DFT results

With HSE06 on r²SCAN geometries, we obtain for an O atom (bonded to 3 In and 1 Ga; 3.06 Å from the defect) at an O vacancy holding one H (charge -1; as H on metal; the missing O was bonded to 2 In and 2 Ga; nearest metals In at 1.6 Å, In at 2.0 Å, Ga at 2.2 Å, Ga at 3.0 Å and Ga at 3.3 Å) in amorphous In-Ga-O with In:Ga = 2:1 (remark: such values missed their lab check; a learned potential made the glass; it may ionize in a larger cell; metals trap two of the electrons, and in HSE06 such forms are almost never as stable as charge +1; includes a lasting rearrangement of the glass) a ¹⁷O quadrupole coupling C_Q (eQV_zz/h) of 2.96 MHz. Calculations on an O atom (bonded to 1 In, 2 Ga and 1 Zn; 2.46 Å from the defect) at an O vacancy holding one H (charge -1; as H on metal; the missing O was bonded to 2 In, 1 Ga and 1 Zn; nearest metals Ga at 1.9 Å, Zn at 2.1 Å, In at 2.2 Å, In at 2.4 Å and In at 3.6 Å) in amorphous In-Ga-Zn-O (In:Ga:Zn = 3:2:1) with DFT (r2SCAN) (remark: such values missed their lab check; a learned potential made the glass; it may ionize in a larger cell; metals trap two of the electrons, and in HSE06 such forms are almost never as stable as charge +1) yield a ¹⁷O quadrupole coupling C_Q (eQV_zz/h) of -2.25 MHz and an electric-field-gradient (EFG) asymmetry η of 0.78. With DFT (r2SCAN), we obtain for an O atom (bonded to 2 Ga and 1 Zn; 2.76 Å from the defect) at interstitial H (charge +1; as a hydroxyl; nearest metals Ga at 2.3 Å, Ga at 2.5 Å, Ga at 2.5 Å, Ga at 2.7 Å and Zn at 2.8 Å) in amorphous Ga-Zn-O with Ga:Zn = 2:1 (remark: such values missed their lab check; a learned potential made the glass; includes a lasting rearrangement of the glass) a ¹⁷O quadrupole coupling C_Q (eQV_zz/h) of 5.19 MHz and an electric-field-gradient (EFG) asymmetry η of 0.82. With DFT (r2SCAN), we obtain for an O atom (bonded to 3 In and 1 Zn at 2.09 to 2.49 Å) in amorphous In-Ga-Zn oxide (In:Ga:Zn = 2:1:2) (defect-free, quenched sample 6) (remark: such values missed their lab check; a learned potential made the glass) a ¹⁷O quadrupole coupling C_Q (eQV_zz/h) of 4.76 MHz and an electric-field-gradient (EFG) asymmetry η of 0.25. With LAK on r²SCAN geometries, we obtain for an O atom (bonded to 1 In, 1 Ga and 1 Zn; 3.71 Å from the defect) at an O vacancy holding two H (charge +2; as one H on metal and a hydroxyl; the missing O was bonded to 1 In, 2 Ga and 1 Zn; nearest metals Ga at 1.7 Å, Zn at 2.0 Å, In at 2.2 Å, Ga at 2.9 Å and In at 3.8 Å) in amorphous In-Ga-Zn-O (In:Ga:Zn = 2:1:1) (remark: such values missed their lab check; a learned potential made the glass) a ¹⁷O quadrupole coupling C_Q (eQV_zz/h) of 4.62 MHz. With HSE06 on r²SCAN geometries, we obtain for an O atom (bonded to 2 In and 2 Zn; 3.16 Å from the defect) at an O vacancy (charge +2; the missing O was bonded to 2 Ga and 1 Zn; nearest metals Ga at 1.7 Å, Ga at 2.3 Å, Zn at 2.5 Å, Ga at 3.4 Å and Zn at 3.7 Å) in amorphous In-Ga-Zn-O (In:Ga:Zn = 2:3:1) (remark: such values missed their lab check; a learned potential made the glass; includes a lasting rearrangement of the glass) a ¹⁷O quadrupole coupling C_Q (eQV_zz/h) of 2.60 MHz. With LAK on r²SCAN geometries, we obtain for an O atom (bonded to 2 Ga and 1 Zn; to 1 In, 2 Ga and 1 Zn without the defect; 2.84 Å from the defect) at interstitial H (charge +1; as a hydroxyl; nearest metals Ga at 2.5 Å, Zn at 2.5 Å, Zn at 2.6 Å, In at 2.8 Å and Ga at 3.0 Å) in amorphous In-Ga-Zn-O (In:Ga:Zn = 1:2:1) (remark: such values missed their lab check; a learned potential made the glass) a ¹⁷O quadrupole coupling C_Q (eQV_zz/h) of 3.77 MHz. With DFT (r2SCAN), we obtain for an O atom (bonded to 3 Zn at 1.93 to 1.96 Å) in amorphous In-Zn-O with In:Zn = 1:5 (quenched sample no. 4, free of defects) (remark: such values missed their lab check; a learned potential made the glass; the sign means little, as η is near 1) a ¹⁷O quadrupole coupling C_Q (eQV_zz/h) of 4.28 MHz and an electric-field-gradient (EFG) asymmetry η of 0.92. With LAK on r²SCAN geometries, we obtain for an O atom (bonded to 2 In and 2 Ga; 3.36 Å from the defect) at an O vacancy (charge +2; the missing O was bonded to 1 In and 2 Ga; nearest metals Ga at 2.4 Å, In at 2.5 Å, Ga at 2.5 Å, In at 3.1 Å and Ga at 3.6 Å) in amorphous In-Ga-O with In:Ga = 1:2 (remark: such values missed their lab check; a learned potential made the glass; includes a lasting rearrangement of the glass) a ¹⁷O quadrupole coupling C_Q (eQV_zz/h) of 3.28 MHz. With DFT (r2SCAN), we obtain for an O atom (bonded to 3 In and 1 Ga; 3.81 Å from the defect) at an O vacancy with one H 2.7 Å away (charge -1; as H on metal; the missing O was bonded to 1 In and 3 Zn; the metals nearest to the vacant site are In at 1.4 Å, Zn at 2.2 Å, Zn at 2.4 Å, Zn at 3.0 Å and In at 3.2 Å) in am-InGaZnO4 (remark: such values missed their lab check; a learned potential made the glass; metals trap two of the electrons, and in HSE06 such forms are almost never as stable as charge +1; includes a lasting rearrangement of the glass) a ¹⁷O quadrupole coupling C_Q (eQV_zz/h) of -1.55 MHz and an electric-field-gradient (EFG) asymmetry η of 0.88. Calculations on an O atom (bonded to 4 In; 2.91 Å from the defect) at an O vacancy with one H 3.7 Å away (charge -1; as H on metal; the missing O was bonded to 3 In; the metals nearest to the vacant site are In at 1.9 Å, In at 2.0 Å, In at 2.4 Å, In at 2.7 Å and Zn at 4.0 Å) in amorphous In-Zn-O with In:Zn = 5:1 with LAK on r²SCAN geometries (remark: such values missed their lab check; a learned potential made the glass; the structure isn't a minimum in HSE06; it may ionize in a larger cell; metals trap two of the electrons, and in HSE06 such forms are almost never as stable as charge +1; the sign means little, as η is near 1) yield a ¹⁷O quadrupole coupling C_Q (eQV_zz/h) of 1.13 MHz. With LAK on r²SCAN geometries, we obtain for an O atom (bonded to 3 Ga; 2.92 Å from the defect) at an O vacancy with one H 3.9 Å away (charge +1; as H on metal; the missing O was bonded to 3 Ga; the metals nearest to the vacant site are Ga at 1.8 Å, Ga at 2.1 Å, Ga at 2.4 Å, Ga at 2.9 Å and Ga at 3.2 Å) in amorphous Ga-Zn-O with Ga:Zn = 5:1 (remark: such values missed their lab check; a learned potential made the glass) a ¹⁷O quadrupole coupling C_Q (eQV_zz/h) of 6.08 MHz.